Calculated properties

PBEsol gives Pb2 S2 Se1 Sn2 Te1 (P4/mmm, no. 123) a theoretical band gap of 0.00 eV.
r2SCAN predicts that a neutral Zr vacancy (V(Zr)) in O4 Ti1 Zr1 (P2/c, no. 13) (36-atom cell, from the pure elements) (remark: doubtful: it includes the strain energy of another functional's geometry) has a defect formation energy of 15.44 eV.
r2SCAN predicts that C1 Nb6 O3 Si2 (C2, no. 5) has a mean atomic volume of 13.0 Å3/atom.
PBEsol gives Ge1 N8 Si4 Zr1 (I-4, no. 82) an electron band mass of 0.47 m_0.
r2SCAN+rVV10 predicts that Mn replacing Cr (Mn(Cr)) in Cr1 Cu1 S2 (R3m, no. 160) (1 in 7) has a net spin magnetic moment per cell of 22 μ_B and a maximum spin magnetic moment on a single atom of 3.853 μ_B.
LDA gives a 2D sheet of Bi2 Cl2 I1 P1 (Pmn21, no. 31) (1 layer) a ΔEf of -0.54 eV/atom.
r2SCANh predicts that cubic Rb2SnI6 has a theoretical band gap of 0.67 eV.
r2SCAN gives Zr replacing Sc (Zr(Sc)) (site 2 of 2) in Al1 O3 Sc1 (R3, no. 146) (1 in 8) (remark: doubtful: it includes the strain energy of another functional's geometry) a substitution energy of 2.51 eV.
r2SCAN predicts that NaCl-type LiH has an ω_max(Γ) of the simulation cell of 1067 cm-1.
PBEsol+D3(BJ) gives a sheet of BiSbS2I2 (Pmc21) (1 layer) a theoretical Eg^dir of 1.664 eV.
In the lab, MnRh (Pm-3m) shows a = 3.044 Å (β, CsCl type). PBEsol gives CsCl-type MnRh an a-axis lattice constant of 2.997 angstrom, a ρ of 9.737 g/cm^3, an average nearest-neighbor distance of 2.595 angstrom and a minimum atomic pair distance r_min of 2.595 angstrom.
PET-OMAD-S (machine-learned potential) gives a (11-20)-oriented Cl5 K4 Na1 surface (R-3m, no. 166) (4.4 Å film) a specific surface energy of 0.23 J m-2.
PBE predicts that Mn replacing Mo (Mn(Mo)) in Mo1 O2 V1 (P-3m1, no. 164) (25% Mn) has a density of states within about 0.4 eV of the Fermi energy of 0.625 states/eV per atom, a spin polarization P close to the Fermi level of 4.83 %, a net spin magnetic moment per cell of 3.299 μ_B and a maximum spin magnetic moment on a single atom of 3.478 μ_B.
PBEsol predicts that Sb replacing Sn (Sb(Sn)) (site 1 of 2) in Ge1 O8 Sn3 (Immm, no. 71) (1 in 6) has an a-axis lattice constant of 6.315 angstrom, a b lattice parameter of 6.674 angstrom, a c lattice constant of 6.660 angstrom, an average distance from the impurity site to the 6 nearest atoms of 2.046 angstrom and a change in cell volume per atom of 1.592 %.
PBEsol predicts that a neutral N vacancy (V(N)) (site 3 of 4) in Al5 In1 N6 (P2/m, no. 10) (24-atom cell) has a theoretical largest Eg near the Fermi energy of 1.942 eV and a theoretical E_LUMO − E_HOMO of 0.000 eV.
PBEsol gives a neutral N vacancy (site 2 of 4) in GaAl3N4 (Cm) (under -2.25% of biaxial strain in the (001) plane ({10-11} on the underlying hexagonal axes), 32-atom cell, from the pure elements) a defect formation energy of 4.95 eV.